Calculated properties

hexagonal In2TeSe (#187) was studied in PET-OMat-S+D3(BJ) (machine-learned potential), where its G_VRH equals 12.02 GPa, its polycrystalline Young's modulus (Hill) equals 31.24 GPa, its elastic stiffness coefficient c11 equals 54.11 GPa, its elastic stiffness coefficient c12 equals 19.53 GPa, its elastic stiffness coefficient c13 equals 13.86 GPa and its elastic stiffness coefficient c33 equals 36.55 GPa. MgLi2SiSe4 (I-42m) was studied in PET-OMAD-S (machine-learned potential), where its G_VRH equals 14.68 GPa, its polycrystalline Young's modulus (Hill) equals 38.90 GPa, its elastic stiffness coefficient c11 equals 55.26 GPa, its elastic stiffness coefficient c12 equals 35.56 GPa, its elastic stiffness coefficient c13 equals 27.63 GPa and its elastic stiffness coefficient c33 equals 45.71 GPa. Within r2SCAN, cubic TiRu3 (#221) (remark: doubtful) is found to have a G_VRH of 111.0 GPa, a Poisson's ratio (Voigt–Reuss–Hill average) of 0.318, a polycrystalline P-wave velocity of 6.316 km/s, a speed of sound (shear waves, polycrystal) of 3.264 km/s and a θ_D^el of 451.5 K. Within r2SCAN, trigonal SrMg2Sb2O8 (#147) is found to have a G_VRH of 19.03 GPa, a polycrystalline Young's modulus (Hill) of 52.43 GPa, an elastic stiffness coefficient c11 of 114.3 GPa, an elastic stiffness coefficient c12 of 64.68 GPa and an elastic stiffness coefficient c13 of 47.63 GPa. Within SevenNet-l3i5 (machine-learned potential), tetragonal In3Ga2N5 (#119) is found to have a G_VRH of 60.06 GPa, a polycrystalline Young's modulus (Hill) of 157.9 GPa, an elastic stiffness coefficient c11 of 245.6 GPa, an elastic stiffness coefficient c12 of 60.38 GPa, an elastic stiffness coefficient c13 of 118.8 GPa and an elastic stiffness coefficient c33 of 189.7 GPa. Within MACE-MPA-0 (machine-learned potential), orthorhombic Ti5Co6Cu (#71) is found to have a G_VRH of 57.03 GPa, a polycrystalline Young's modulus (Hill) of 154.4 GPa, a Poisson's ratio (Voigt–Reuss–Hill average) of 0.354, a polycrystalline P-wave velocity of 5.957 km/s, a speed of sound (shear waves, polycrystal) of 2.835 km/s and a θ_D^el of 405.8 K. Pd2AlPb3 (Fmm2) was studied in PET-OMAD-S (machine-learned potential), where its G_VRH equals 20.58 GPa, its polycrystalline Young's modulus (Hill) equals 56.65 GPa, its Poisson's ratio (Voigt–Reuss–Hill average) equals 0.376, its polycrystalline P-wave velocity equals 3.046 km/s, its speed of sound (shear waves, polycrystal) equals 1.357 km/s and its θ_D^el equals 164.4 K. chalcopyrite AgTlTe2 was studied in PBEsol, where its G_VRH equals 12.44 GPa, its polycrystalline Young's modulus (Hill) equals 33.88 GPa, its elastic stiffness coefficient c11 equals 50.14 GPa, its elastic stiffness coefficient c12 equals 36.17 GPa, its elastic stiffness coefficient c13 equals 35.94 GPa and its elastic stiffness coefficient c33 equals 51.04 GPa. cubic Zr3TiO8 (#215) was studied in PBEsol, where its G_VRH equals 52.03 GPa, its polycrystalline Young's modulus (Hill) equals 145.0 GPa, its elastic stiffness coefficient c11 equals 392.8 GPa, its elastic stiffness coefficient c12 equals 142.3 GPa and its elastic stiffness coefficient c44 equals 26.16 GPa. Within PBEsol, trigonal Zn4STe3 (#156) is found to have a G_VRH of 24.28 GPa, a polycrystalline Young's modulus (Hill) of 63.54 GPa, an elastic stiffness coefficient c11 of 88.48 GPa, an elastic stiffness coefficient c12 of 40.91 GPa and an elastic stiffness coefficient c13 of 32.59 GPa. monoclinic Ag3Cd2SbO6 (#12) was studied in PBEsol, where its G_VRH equals 26.24 GPa, its polycrystalline Young's modulus (Hill) equals 72.89 GPa, its Poisson's ratio (Voigt–Reuss–Hill average) equals 0.389, its polycrystalline P-wave velocity equals 4.500 km/s, its speed of sound (shear waves, polycrystal) equals 1.918 km/s and its θ_D^el equals 262.5 K. Mg2La2Sb2C (I4/mmm) was studied in MACE-MPA-0 (machine-learned potential), where its G_VRH equals 37.96 GPa, its polycrystalline Young's modulus (Hill) equals 94.55 GPa, its elastic stiffness coefficient c11 equals 111.3 GPa, its elastic stiffness coefficient c12 equals 59.72 GPa, its elastic stiffness coefficient c13 equals 26.69 GPa and its elastic stiffness coefficient c33 equals 111.9 GPa. Within MACE-MPA-0 (machine-learned potential), BaPdPt2O6 (Cmmm) (on the lattice of SrPdPt2O6) is found to have a G_VRH of 44.90 GPa, a polycrystalline Young's modulus (Hill) of 124.6 GPa, a Poisson's ratio (Voigt–Reuss–Hill average) of 0.388, a polycrystalline P-wave velocity of 5.073 km/s, a speed of sound (shear waves, polycrystal) of 2.170 km/s and a θ_D^el of 312.9 K. cubic Mo2CrMn (#225) was studied in SOGGA11 (remark: doubtful), where its G_VRH equals 87.11 GPa, its Poisson's ratio (Voigt–Reuss–Hill average) equals 0.335, its polycrystalline P-wave velocity equals 6.217 km/s, its speed of sound (shear waves, polycrystal) equals 3.099 km/s and its θ_D^el equals 432.9 K. rock-salt InSb (Fm-3m) (at 1 GPa) was studied in MACE-MPA-0 (machine-learned potential), where its G_VRH equals 19.61 GPa, its polycrystalline Young's modulus (Hill) equals 52.24 GPa, its elastic stiffness coefficient c11 equals 116.8 GPa, its elastic stiffness coefficient c12 equals 19.22 GPa, its elastic stiffness coefficient c44 equals 9.50 GPa and its Poisson's ratio (Voigt–Reuss–Hill average) equals 0.332. In the lab, InSb (F-43m) at ambient pressure shows a shear modulus of 23 GPa (isotropic average). In the lab, InSb (sphalerite, F-43m) at ambient pressure shows a Poisson's ratio of 0.27. In the lab, InSb (zincblende, F-43m) at ambient pressure shows a Young's modulus of 61.9 GPa (isotropic polycrystal average). Within r2SCAN+D3(BJ), tetragonal CSe2 (#136) (remark: doubtful: it relaxed to a cell whose proportions differ from the given one's by over 8%) is found to have a G_VRH of 2.24 GPa, a polycrystalline Young's modulus (Hill) of 5.93 GPa and a Poisson's ratio (Voigt–Reuss–Hill average) of 0.326.